DFT results

Zr2PbC (P63/mmc), neutral C vacancy, 32-atom cell
functional: r2SCAN+SOC
near-Fermi-level density of states (DOS, window half-width ≈ 0.4 eV): 0.479 states/eV per atom

Pt5SSe5Te4 (P3m1)
functional: DFT-LDA
near-Fermi-level density of states (DOS, window half-width ≈ 0.4 eV): 0.338 states/eV per atom

Zr3InC (Pm-3m), neutral B interstitial, 40-atom cell
functional: DFT (PBEsol)
near-Fermi-level density of states (DOS, window half-width ≈ 0.4 eV): 0.504 states/eV per atom

Hf$_2$Fe$_3$Al (P6$_3$/mmc, No. 194), Zr at the Hf position, 1 of 12 replaced
functional: AM05
near-Fermi-level density of states (DOS, window half-width ≈ 0.4 eV): 0.696 states/eV per atom
spin polarization near the Fermi level: 1.22 %
total magnetic moment per cell: 20.2 Bohr magnetons
highest spin moment of any atom: 1.407 Bohr magnetons

Y$_3$Ag$_3$Ga$_8$ (C2/m, No. 12), Lu at the Y position (17-fold site), 1 of 6 replaced
functional: r2SCAN+SOC
near-Fermi-level density of states (DOS, window half-width ≈ 0.4 eV): 0.263 states/eV per atom

Sr$_5$Pd$_2$Sn (Fmmm, No. 69)
functional: r2SCAN meta-GGA
near-Fermi-level density of states (DOS, window half-width ≈ 0.4 eV): 0.562 states/eV per atom

MoSi$_3$C$_4$ (Pmm2, No. 25), neutral Si vacancy defect (site 2 of 2), simulation box of 32 atoms
functional: GFN1-xTB (tight binding)
near-Fermi-level density of states (DOS, window half-width ≈ 0.4 eV): 0.482 states/eV per atom

MgV6P4 (P-6m2), C substituting for P (6-fold site), 1 in 12
functional: HSE06 hybrid DFT
near-Fermi-level density of states (DOS, window half-width ≈ 0.4 eV): 0.528 states/eV per atom

La$_2$FeMoCu$_2$Al$_{10}$ (C2, No. 5)
functional: DFT (PBEsol)
near-Fermi-level density of states (DOS, window half-width ≈ 0.4 eV): 0.548 states/eV per atom
spin polarization near the Fermi level: -6.40 %
enthalpy of mixing ΔH$_{mix}$ from the Imm2 end members LaFeCuAl$_5$ and LaMoCuAl$_5$: 13.90 meV per atom

rock-salt TiC, Re at the Ti position, 12.5% Re-doped
functional: r2SCAN+SOC
near-Fermi-level density of states (DOS, window half-width ≈ 0.4 eV): 0.323 states/eV per atom

Y$_4$SnBi$_2$ (I$\bar{4}$2d, No. 122), neutral native Y interstitial, simulation box of 28 atoms
functional: r2SCAN meta-GGA
near-Fermi-level density of states (DOS, window half-width ≈ 0.4 eV): 0.825 states/eV per atom

Cr2GaC MAX phase (P63/mmc), Sb substituting for Ga, 1 in 8
functional: DFT (PBEsol)
near-Fermi-level density of states (DOS, window half-width ≈ 0.4 eV): 0.901 states/eV per atom
spin polarization near the Fermi level: 0.02 %
total magnetic moment per cell: 1.205 Bohr magnetons
highest spin moment of any atom: 0.634 Bohr magnetons

CuGePSe (R3m, No. 160), neutral Ge vacancy defect, simulation box of 28 atoms
functional: N12
near-Fermi-level density of states (DOS, window half-width ≈ 0.4 eV): 0.402 states/eV per atom

Al$_4$NPAs$_2$ (Pmm2, No. 25), S at the N position, 1 of 4 replaced
functional: HSE03
near-Fermi-level density of states (DOS, window half-width ≈ 0.4 eV): 0.084 states/eV per atom

SrCa$_2$Zn$_2$Ga$_2$ (R$\bar{3}$m, No. 166), neutral native Ga interstitial, simulation box of 28 atoms
functional: BLYP
near-Fermi-level density of states (DOS, window half-width ≈ 0.4 eV): 0.424 states/eV per atom

Zr2IrNi3Si4 (P-4m2), neutral Ir vacancy, 40-atom cell
functional: r2SCAN+SOC
near-Fermi-level density of states (DOS, window half-width ≈ 0.4 eV): 0.363 states/eV per atom